DFT results

Within r²SCAN+rVV10, a 4-atom Cu cluster on α-cristobalite SiO2(101) with 4.9 single silanols per nm² (lowest flat-lying form) (remark: the flat form isn't level) is found to have a shortest Cu-Cu internuclear distance in the cluster of 2.24 angstrom, a d_min to surface O of 1.98 angstrom, a sum of the Bader charges of the cluster atoms of 0.12 e, a μ_spin(cluster), Hirshfeld of 0.0 μ_B and an E_adh (vs. isolated cluster at its as-adsorbed geometry, positive if bound) of 1.69 eV.

Within r²SCAN+rVV10, a cluster of 4 Cu atoms on the bare TiN(100) surface (most stable isomer lying flat on the surface) is found to have a shortest Cu-Cu internuclear distance in the cluster of 2.32 angstrom, a d_min to surface N of 2.07 angstrom, a sum of the Bader charges of the cluster atoms of -0.50 e, a μ_spin(cluster), Hirshfeld of 0.0 μ_B and an E_adh (vs. isolated cluster at its as-adsorbed geometry, positive if bound) of 4.66 eV.